DFT results

DFT-PBEsol gives InGe (No. 119) a formation energy of 0.2 eV atom⁻¹.
HSE06@PBE predicts that ordered Hf0.5Zr0.5O2 (No. 31) has a computed E_g of 5.7 eV.
MACE-MPA-0 (machine-learned potential) gives BiAuAsCl (No. 160) (remark: doubtful: it relaxed to a cell whose proportions differ from the given one's by over 8%) an elastic stiffness constant C44 of 4.00 GPa, a VRH Poisson's ratio of 0.350, a speed of sound (longitudinal, polycrystalline) of 2.085 km s⁻¹, a v_t (polycrystal) of 1.003 km s⁻¹ and a Debye temperature derived from elastic moduli of 107.1 K.
DFT-PBEsol predicts that ordered AgTa0.5Nb0.5O3 (No. 83) has a formation energy of -2.0 eV atom⁻¹.
DFT-r2SCAN predicts that Rb3Cl2I (No. 187) has a computed minimum direct band gap of 4.115 eV.
DFT-PBEsol gives TaBiPb2O6 (No. 38) an orientationally averaged effective hole mass (harmonic average) of 0.594 m_e.
DFT-PBEsol gives a sheet of carbon (-2.4% biaxial strain in its plane) an E_strain of 42.61 meV atom⁻¹ and an average in-plane stress σ_2D (+ tensile, − compressive) of -11.37 N/m.
DFT-PBEsol gives cubic Mn3Ga (Fm-3m) (+4.5% uniaxial strain along [110], other dimensions held) a mean nearest-neighbor separation of 2.468 Å, a shortest bond length from Mn to its first coordination sphere of 2.466 Å and a distance from manganese to the furthest atom in its first coordination sphere of 2.548 Å.
optB88-vdW gives Zn3Ag (No. 187) (+2.4% biaxial strain in the (0001) plane) (remark: doubtful) an average DOS within approximately ±0.2 eV of the Fermi level of 0.248 states/eV per atom, an average Fermi velocity of 11.03 10⁵ m/s and an E_strain of 6.299 meV atom⁻¹.
optB88-vdW+U gives VTa3O10 (No. 6) (at 20 GPa) a computed E_g of 2.0 eV.
DFT-PBEsol gives InMn2B2 (No. 65) (+1.8% shear strain between [001] and [100]) a mean nearest-neighbor separation of 2.055 Å, a shortest bond length from In to its first coordination sphere of 2.618 Å and a distance from indium to the furthest atom in its first coordination sphere of 2.866 Å.
mBJ predicts that CdCsN3O6 (No. 146) has a computed E_g of 4.1 eV.